Formula & Case & Method & Remark & Result \\
\hline
breakup of surface-bound HCN into surface-bound CN and H fragments on (021)-oriented, Si-terminated C49 TiSi$_{2}$ (crystal axes chosen so that a < c < b) & - & harmonic transition-state theory on RPBE//rev-vdW-DF2 & - & base-10 logarithm of the forward reaction rate constant in s⁻¹ at 200 °C 3.5; base-10 logarithm of the forward reaction rate constant in s⁻¹ at 300 °C 5.2; base-10 logarithm of the forward reaction rate constant in s⁻¹ at 400 °C 6.4; log10 of the reverse rate coefficient in s⁻¹ per surface site at 300 °C, for unit coverages of the reacting species 7.5; log10 of the reactive sticking coefficient at 300 °C -2.6 \\
reaction AlH(Cp)* → Al(Cp)* + H* on Al-terminated Al3Ti(110) & - & harmonic transition-state theory on optB88-vdW//rev-vdW-DF2 & the same calculation in rev-vdW-DF2 missed its lab check on barriers & base-10 logarithm of the forward reaction rate constant in s⁻¹ at 200 °C 9.1; base-10 logarithm of the forward reaction rate constant in s⁻¹ at 300 °C 9.9; base-10 logarithm of the forward reaction rate constant in s⁻¹ at 400 °C 10.4; log10 of the reverse rate coefficient in s⁻¹ per surface site at 300 °C, for unit coverages of the reacting species 10.4 \\
CH$_{3}$CNHCH(ads) → CH$_{3}$CNHC(ads) + H(ads) on the Ru(10$\bar{1}$5) surface & - & harmonic transition-state theory on RPBE//rev-vdW-DF2 & - & base-10 logarithm of the forward reaction rate constant in s⁻¹ at 200 °C 10.6; base-10 logarithm of the forward reaction rate constant in s⁻¹ at 300 °C 11.1; base-10 logarithm of the forward reaction rate constant in s⁻¹ at 400 °C 11.4; log10 of the reverse rate coefficient in s⁻¹ per surface site at 300 °C, for unit coverages of the reacting species 2.2 \\
dissociation of adsorbed Ti(NH)I$_{2}$ into adsorbed TiNI$_{2}$ and H on the N/Ti-terminated TiN(100) surface & - & harmonic transition-state theory on RPBE//rev-vdW-DF2 & - & base-10 logarithm of the forward reaction rate constant in s⁻¹ at 200 °C -0.5; base-10 logarithm of the forward reaction rate constant in s⁻¹ at 300 °C 1.8; base-10 logarithm of the forward reaction rate constant in s⁻¹ at 400 °C 3.4; log10 of the reverse rate coefficient in s⁻¹ per surface site at 300 °C, for unit coverages of the reacting species 7.4 \\
the reaction SiCl2F* → SiCl2* + F* on Si-terminated Mo3Si(110) & - & harmonic transition-state theory on RPBE//rev-vdW-DF2 & - & base-10 logarithm of the forward reaction rate constant in s⁻¹ at 200 °C 6.8; base-10 logarithm of the forward reaction rate constant in s⁻¹ at 300 °C 7.9; base-10 logarithm of the forward reaction rate constant in s⁻¹ at 400 °C 8.7; log10 of the reverse rate coefficient in s⁻¹ per surface site at 300 °C, for unit coverages of the reacting species 9.8 \\
the reaction CH3CH2NHCH3* → CH3NHCH2CH2* + H* on Ni(111) & - & harmonic transition-state theory on RPBE//rev-vdW-DF2 & - & base-10 logarithm of the forward reaction rate constant in s⁻¹ at 200 °C 3.6; base-10 logarithm of the forward reaction rate constant in s⁻¹ at 300 °C 5.2; base-10 logarithm of the forward reaction rate constant in s⁻¹ at 400 °C 6.3; log10 of the reverse rate coefficient in s⁻¹ per surface site at 300 °C, for unit coverages of the reacting species 7.9; log10 of the reactive sticking coefficient at 300 °C -11.6 \\
the reaction CCH2CH2CCCHCHC* → CCH2CH2C* + CCHCHC* on Ir(111) precovered with 5.8 O per nm² & 1.03 nm² cell & harmonic transition-state theory on r2SCAN+rVV10//rev-vdW-DF2 & the same calculation in rev-vdW-DF2 missed its lab check on clean surfaces' barriers; the layer rearranges into a higher form than its reference, and a lower one may exist; the barrier may be too high, as the path starts above the reactants' lowest state & base-10 logarithm of the forward reaction rate constant in s⁻¹ at 200 °C -2.8; base-10 logarithm of the forward reaction rate constant in s⁻¹ at 300 °C 0.0; base-10 logarithm of the forward reaction rate constant in s⁻¹ at 400 °C 2.1 \\
the reaction SiH2Cl* → SiHCl* + H* on Si-terminated MnP-type RhSi(011) (axes b < a < c) & - & harmonic transition-state theory on rev-vdW-DF2 & this method missed its lab check on barriers & base-10 logarithm of the forward reaction rate constant in s⁻¹ at 200 °C 9.8; base-10 logarithm of the forward reaction rate constant in s⁻¹ at 300 °C 10.4; base-10 logarithm of the forward reaction rate constant in s⁻¹ at 400 °C 10.9; log10 of the reverse rate coefficient in s⁻¹ per surface site at 300 °C, for unit coverages of the reacting species 9.4 \\
CHCO* + O* → CCO* + OH* on Cu(111) & - & harmonic transition-state theory on optB88-vdW//rev-vdW-DF2 & the same calculation in rev-vdW-DF2 missed its lab check on barriers & log10 of the forward rate constant in s⁻¹ at 200 °C, per site at unit coverages 7.9; log10 of the forward rate constant in s⁻¹ at 300 °C, per site at unit coverages 8.7; log10 of the forward rate constant in s⁻¹ at 400 °C, per site at unit coverages 9.4; log10 of the reverse rate coefficient in s⁻¹ per surface site at 300 °C, for unit coverages of the reacting species 4.1 \\
reaction Rh(acac)(cod)* → Rh(cyclo[CH2CH2CHCHCH2CHCHCH])(acac)* + H* on Rh(111) precovered with 2.5 CH3 per nm² & 1.57 nm² cell, acac: acetylacetonate, cod: 1,5-cyclooctadiene & harmonic transition-state theory on optB88-vdW//rev-vdW-DF2 & the same calculation in rev-vdW-DF2 missed its lab check on clean surfaces' barriers; the layer rearranges into a higher form than its reference, and a lower one may exist; the search may have missed a lower arrangement of the layer; may be too fast, as any rise to the separated fragments isn't counted & base-10 logarithm of the forward reaction rate constant in s⁻¹ at 200 °C 3.3; base-10 logarithm of the forward reaction rate constant in s⁻¹ at 300 °C 4.9; base-10 logarithm of the forward reaction rate constant in s⁻¹ at 400 °C 6.1 \\
SiClI(ads) → SiCl(ads) + I(ads) on Si-terminated tetragonal WSi$_{2}$(112) & - & harmonic transition-state theory on r2SCAN+rVV10//rev-vdW-DF2 & the same calculation in rev-vdW-DF2 missed its lab check on barriers; the saddle is mainly another motion than the bond's breaking & base-10 logarithm of the forward reaction rate constant in s⁻¹ at 200 °C 11.3; base-10 logarithm of the forward reaction rate constant in s⁻¹ at 300 °C 11.5; base-10 logarithm of the forward reaction rate constant in s⁻¹ at 400 °C 11.6; log10 of the reverse rate coefficient in s⁻¹ per surface site at 300 °C, for unit coverages of the reacting species 8.6 \\
SiH$_{2}$(a) → SiH(a) + H(a) on the Si-terminated (10$\bar{1}$2) face of NbSi$_{2}$ & - & harmonic transition-state theory on rev-vdW-DF2 & this method missed its lab check on barriers & base-10 logarithm of the forward reaction rate constant in s⁻¹ at 200 °C 13.0; base-10 logarithm of the forward reaction rate constant in s⁻¹ at 300 °C 13.1; base-10 logarithm of the forward reaction rate constant in s⁻¹ at 400 °C 13.1; log10 of the reverse rate coefficient in s⁻¹ per surface site at 300 °C, for unit coverages of the reacting species 9.7 \\
HCN(a) → CH(a) + N(a) on the Si-terminated (111) face of CoSi$_{2}$ & - & harmonic transition-state theory on optB88-vdW//rev-vdW-DF2 & the same calculation in rev-vdW-DF2 missed its lab check on barriers & base-10 logarithm of the forward reaction rate constant in s⁻¹ at 200 °C -7.4; base-10 logarithm of the forward reaction rate constant in s⁻¹ at 300 °C -3.8; base-10 logarithm of the forward reaction rate constant in s⁻¹ at 400 °C -1.3; log10 of the reactive sticking coefficient at 300 °C -10.2 \\
the reaction Sc(C2H5)Cl2* → ScCl2* + C2H5* on Al/Sc-terminated Al3Sc(111) & - & harmonic transition-state theory on RPBE//rev-vdW-DF2 & a stray imaginary mode, so a lower structure may lie near & base-10 logarithm of the forward reaction rate constant in s⁻¹ at 200 °C 6.7; base-10 logarithm of the forward reaction rate constant in s⁻¹ at 300 °C 7.8; base-10 logarithm of the forward reaction rate constant in s⁻¹ at 400 °C 8.6; log10 of the reverse rate coefficient in s⁻¹ per surface site at 300 °C, for unit coverages of the reacting species 9.3 \\
reaction Ta((CH3)3CN)(N(CH3)2)3* → Ta(N(CH3)2)3* + (CH3)3CN* on Si-terminated TaSi2(10-12) & - & harmonic transition-state theory on r2SCAN+rVV10//rev-vdW-DF2 & the same calculation in rev-vdW-DF2 missed its lab check on barriers & base-10 logarithm of the forward reaction rate constant in s⁻¹ at 200 °C 0.9; base-10 logarithm of the forward reaction rate constant in s⁻¹ at 300 °C 2.9; base-10 logarithm of the forward reaction rate constant in s⁻¹ at 400 °C 4.3; log10 of the reverse rate coefficient in s⁻¹ per surface site at 300 °C, for unit coverages of the reacting species -10.9; log10 of the reactive sticking coefficient at 300 °C 0.0 \\
decomposition of adsorbed Al(CH$_{3}$CH(CH$_{2}$)CH$_{3}$)Br$_{2}$ to adsorbed AlBr$_{2}$ and CH$_{3}$CH(CH$_{2}$)CH$_{3}$ on aluminum-terminated Al$_{3}$Ta(110) & - & harmonic transition-state theory on rev-vdW-DF2 & this method missed its lab check on barriers & base-10 logarithm of the forward reaction rate constant in s⁻¹ at 200 °C 6.8; base-10 logarithm of the forward reaction rate constant in s⁻¹ at 300 °C 7.8; base-10 logarithm of the forward reaction rate constant in s⁻¹ at 400 °C 8.6; log10 of the reverse rate coefficient in s⁻¹ per surface site at 300 °C, for unit coverages of the reacting species 11.8; log10 of the reactive sticking coefficient at 300 °C 0.0 \\